[LDA] Mg3Ge2 [#96]: DOS within ~0.4 eV of EF = 0.314 states/eV per atom
[HSE06] AgInS2 [#31], phosphorus substitutional on sulfur (P(S)) (next to 1 Ag and 3 In), on 1 of 16 sublattice sites: DOS within ~0.4 eV of EF = 0.103 states/eV per atom
[r²SCAN] MgSn2HgSe4 [#10]: DOS within ~0.4 eV of EF = 0.205 states/eV per atom
[r2SCAN-L] 3R-LiTiS2 [#166], bromine substitutional on sulfur (Br(S)), x_Br = 5.56%: DOS within ~0.4 eV of EF = 0.513 states/eV per atom
[SOGGA] InAu5Sb2 [#11], lead substitutional on indium (Pb(In)), on 1 of 4 sublattice sites: DOS within ~0.4 eV of EF = 0.369 states/eV per atom
[TASK] BaAgSn [#198]: DOS within ~0.4 eV of EF = 0.483 states/eV per atom
[LDA] Ti2InN MAX phase, boron substitutional on nitrogen (B(N)), on 1 of 8 sublattice sites: DOS within ~0.4 eV of EF = 0.520 states/eV per atom
[HSE06] Pt3Al [P4/mbm], Bi substituting for Al, 1 in 8: DOS within ~0.4 eV of EF = 0.404 states/eV per atom
[vdW-DF-cx] Y6In2O [Fm-3m], neutral O interstitial, 36-atom cell: DOS within ~0.4 eV of EF = 0.827 states/eV per atom
[r²SCAN] FeNi2GeO6 [#146] (remark: doubtful): DOS within ~0.4 eV of EF = 0.241 states/eV per atom, spin polarisation near the Fermi level = 98.78 %
[HISS] Hf2AsP [#194], neutral arsenic-on-phosphorus antisite defect (As(P)), cell size N_atoms = 32: DOS within ~0.4 eV of EF = 0.196 states/eV per atom
[r²SCAN] In4Bi3 [#148], neutral carbon interstitial (C(i)), cell size N_atoms = 28: DOS within ~0.4 eV of EF = 0.431 states/eV per atom
[PBEsol] Y4IrIn [F-43m], Ag substituting for Ir, 1 in 4: DOS within ~0.4 eV of EF = 0.890 states/eV per atom
[TM] MnCoCuNi [#47]: DOS within ~0.4 eV of EF = 0.832 states/eV per atom, spin polarisation near the Fermi level = -17.43 %, max. atomic spin moment ms = 3.257 μ_B
[HSE06] La3RhPt2Sn3 [#157], neutral vacancy on the tin sublattice (V(Sn)), cell size N_atoms = 27: DOS within ~0.4 eV of EF = 0.377 states/eV per atom
[r2SCAN+rVV10] Fe13Co3 [#123]: DOS within ~0.4 eV of EF = 0.551 states/eV per atom, spin polarisation near the Fermi level = -48.29 %, max. atomic spin moment ms = 2.837 μ_B
[r²SCAN] Fe3CoSi4 [R3], Au substituting for Fe, 1 in 12: DOS within ~0.4 eV of EF = 0.402 states/eV per atom, spin polarisation near the Fermi level = -25.21 %, total magnetization of the cell = 9.325 μ_B, max. atomic spin moment ms = 1.468 μ_B
[HSE06] Ti3Ge [#223], antimony substitutional on germanium (Sb(Ge)), on 1 of 8 sublattice sites: DOS within ~0.4 eV of EF = 1.013 states/eV per atom
[PBEsol] HfTaW2Si2 [#42], titanium substitutional on tungsten (Ti(W)), x_Ti = 12.5%: DOS within ~0.4 eV of EF = 0.660 states/eV per atom
[HSE06] Hf3Zr3ZnBi2 [#157]: DOS within ~0.4 eV of EF = 0.438 states/eV per atom
[PBEsol] Sc5GeTe5 [P-1], Se substituting for Te (site 3 of 3), 1 in 15: DOS within ~0.4 eV of EF = 0.293 states/eV per atom
[BEEF-vdW] Ir2RhPt [#123], neutral platinum-on-rhodium antisite defect (Pt(Rh)), cell size N_atoms = 32: DOS within ~0.4 eV of EF = 1.343 states/eV per atom
[r2SCAN-L] TaSnSe2 [#194] (remark: doubtful): DOS within ~0.4 eV of EF = 0.419 states/eV per atom
[HSE06] HfZr3WC5 [R3m], neutral Zr vacancy (site 1 of 3), 30-atom cell: DOS within ~0.4 eV of EF = 0.319 states/eV per atom
[PBEsol] IrZnGa [P-62m], neutral Zn vacancy, 27-atom cell: DOS within ~0.4 eV of EF = 0.388 states/eV per atom
[PBEsol+D3(BJ)] Si4CGe3 [#25], lead substitutional on silicon (Pb(Si)) (site 8 of 8), x_Pb = 12.5%: DOS within ~0.4 eV of EF = 0.136 states/eV per atom
[PBEsol] ZrCuSn [#187], lead substitutional on tin (Pb(Sn)), on 1 of 12 sublattice sites: DOS within ~0.4 eV of EF = 0.445 states/eV per atom
[PBEsol] NbW5Mo2 [I4/mmm]: DOS within ~0.4 eV of EF = 0.458 states/eV per atom
[r²SCAN] La2Pd4Zn3In [#115], neutral lanthanum-on-palladium antisite defect (La(Pd)) (site 1 of 3), cell size N_atoms = 30: DOS within ~0.4 eV of EF = 0.616 states/eV per atom
[PBEsol+U] Ti2VCN2 [#107], phosphorus substitutional on carbon (P(C)), on 1 of 5 sublattice sites: DOS within ~0.4 eV of EF = 0.502 states/eV per atom
[r²SCAN] Sc6CoTe2 [#189], neutral cobalt self-interstitial (Co(i)), cell size N_atoms = 27: DOS within ~0.4 eV of EF = 0.806 states/eV per atom
[r2SCAN+rVV10] Ir3Pt [#123], iron substitutional on platinum (Fe(Pt)), on 1 of 8 sublattice sites: DOS within ~0.4 eV of EF = 0.955 states/eV per atom, spin polarisation near the Fermi level = 0.40 %, total magnetization of the cell = 3.995 μ_B, max. atomic spin moment ms = 3.394 μ_B